Formula	Symmetry	System	Theory	Remark	Ionization potential (IP) [eV]	experiment
InCd2AgS4(001)	#121	a half-occupied layer of Cd termination above 2 S, from the bulk band edges	r2SCAN+rVV10	-	5.57	-
Sn6SiO8(11-20)	#186	2 Sn termination above O, from the bulk band edges	HSE	-	5.72	-
defect chalcopyrite Ga2ZnTe4(100)	-	2 Te termination above ZnGa2, from the bulk band edges	r2SCAN+rVV10	-	5.77	-
TiMg2Y3S8(10-11)	#166	a half-occupied layer of Y termination above Mg, from the bulk band edges	r²SCAN	-	3.94	-
BiMnBaF(103)	#129	Ba termination above MnBiF, from the bulk band edges	HSE	-	3.65	-
Ni9O10(2-21)	#2	O termination above Ni9O8, from the bulk band edges	r2SCAN+U	-	5.30	-
Ba9Ge4O	I4/m	(110) surface, ending in Ba over Ge, from the bulk band edges	r²SCAN	-	2.02	-
BaCr2P4O14(001)	#2	O termination above PO, from the bulk band edges	HSE	-	10.17	-
Ba2NiRhO6	Fm-3m	(110) surface, ending in 2 O over Ba2NiRhO2, from the bulk band edges	r2SCAN+U	-	6.06	-
SnS(021)	#63	S termination above Sn, from the bulk band edges	HSE	-	5.62	SnS (Pnma): ionisation energy = 4.71 eV (single crystal, 300 K, XPS)
Sr6CoC2N7(110)	#18	2 Sr termination above N, from the bulk band edges	r²SCAN	The ionisation energy lies outside the usual range, so it may be wrong	2.92	-
ScYN2(10-14)	#166	ScYN2 termination above ScYN2, from the bulk band edges	r²SCAN	-	3.49	-
Ag3VSe2S2	Cmm2	(010) surface, ending in half a plane of Ag over S, from the bulk band edges	r2SCAN+rVV10	-	6.37	-
Cu2TiS3	C2/m	(100) surface, ending in Cu over S, from the bulk band edges	HSE	-	5.26	-
Cu2B2SeS3	C2	(20-1) surface, ending in S over B, from the bulk band edges	HSE	-	6.09	-
Ba4P2O(001)	#139	Ba termination above P, from the bulk band edges	HSE	-	3.29	-
SnZnCu2SeS3(11-1)	#1	Se termination above CuZn, from the bulk band edges	HSE	-	6.27	-
CuKO2(010)	#63	K termination above 2 O, from the bulk band edges	HSE	-	4.40	-
LaPO4(21-30)	#180	O (out of La2P2O2) termination above LaPO3 (out of LaPO6), O, LaPO2 (out of La2P2O2), O, LaPO5 (out of LaPO6) and O, from the bulk band edges	HSE	-	8.41	-
CuSr2F6(110)	#64	a half-occupied layer of F termination above Sr, from the bulk band edges	HSE	-	7.82	-
BeCd3Se4(210)	#215	Se termination above 2 Cd, from the bulk band edges	HSE	-	6.44	-
Cd3ZnS4	P-43m	(110) surface, ending in S over 2 Cd, from the bulk band edges	r²SCAN	-	6.25	-
WCdSr2O6(001)	#14	2 O termination above CdW, from the bulk band edges	r²SCAN	-	6.55	-
K2AuBi	Cmcm	(110) surface, ending in K over Bi, from the bulk band edges	r2SCAN+rVV10	-	2.88	-